DFT results

crystal	symmetry	case	theory	BTE-calculated κ_latt in the direction of easiest heat flow at 100 K (DFT-HSE06) [W/(m K)]	isotropic average of κ_l at 100 K in the absence of isotopic disorder (HSE06 Boltzmann transport calculation) [W/(m K)]	fractional four-phonon scattering rate Γ_4/Γ_tot of heat-carrying phonons at 100 K from the HSE06 Boltzmann transport equation (BTE) [%]	mean free path above which phonons carry half of the heat at 100 K (Boltzmann transport, HSE06) [nm]	κ_L along a at 100 K (HSE06, BTE) [W/(m K)]	κ_L along b at 100 K (BTE, HSE06) [W/(m K)]
β-LaSc3(BO3)4	R32	temperature: 100	HSE06	14.07	12.95	13.8	55.3	12.35	12.35